## HgMgSiGeAs4 [I-4]
PET-OMat-S (machine-learned potential) results
single-crystal elastic constant C44: 36.49 GPa
largest normal-mode wavenumber at the simulation cell's Brillouin-zone center: 357.9 1/cm
energy of mixing ΔE_mix (reference states: MgHgSi2As4 and MgHgGe2As4, both in space group I-4): -0.055 meV atom⁻¹
Poisson's ratio (Hill): 0.287
longitudinal wave velocity of the polycrystalline aggregate: 4.194 km/s
vt (polycrystal): 2.291 km/s

## Hf2NbCN2 [I4mm]
PET-OMat-S (machine-learned potential) results
single-crystal elastic constant C44: 118.9 GPa
Poisson's ratio (Hill): 0.258
longitudinal wave velocity of the polycrystalline aggregate: 6.275 km/s
vt (polycrystal): 3.585 km/s
Debye characteristic temperature from elastic data: 521.9 K